Simulation summary

Crystal	Space group	System	Functional	Result
SiO2	P6222	-1% biaxial strain in the (10-10) plane	BKS (force field)	elastic strain energy 2.001 meV per atom; direction-averaged in-plane stress σip (positive for tension) -2.321 GPa
Na2HCl	R-3m	+0.5% biaxial strain in the (10-10) plane	GGA-PBEsol	elastic strain energy -0.045 meV per atom; direction-averaged in-plane stress σip (positive for tension) 0.221 GPa
orthorhombic LiC	Immm, #71	-2.25% biaxial strain in (100), no Poisson relaxation	PET-OMAD-S (machine-learned potential)	elastic strain energy 5.552 meV per atom; direction-averaged in-plane stress σip (positive for tension) -3.616 GPa
monoclinic Pb2SO5	C2/m, #12	uniaxial ε_[010] = -3%, ε⊥ = 0	GGA-PBE	elastic strain energy 3.197 meV per atom; longitudinal stress in uniaxial tension (+) or compression (−) -2.139 GPa
monoclinic Ga3ScO6	Cm, #8	+2% (001) biaxial strain	r²SCAN	elastic strain energy 4.265 meV per atom; direction-averaged in-plane stress σip (positive for tension) 3.646 GPa
tetragonal BaSrTi2O6 (BST50)	P4mm, #99	-1.5% (001) biaxial strain	CHGNet 0.3.0 (machine-learned potential)	elastic strain energy 4.400 meV per atom; direction-averaged in-plane stress σip (positive for tension) -3.482 GPa
benitoite-type TiBaSi3O9	-	-0.5% (10-10) biaxial strain	rigid-ion Morse (force field)	elastic strain energy 0.504 meV per atom; direction-averaged in-plane stress σip (positive for tension) -1.189 GPa
GeSc2Se2Te2	I-4m2	+1% uniaxial strain along [100]	GGA-PBEsol	elastic strain energy 1.029 meV per atom; longitudinal stress in uniaxial tension (+) or compression (−) 1.320 GPa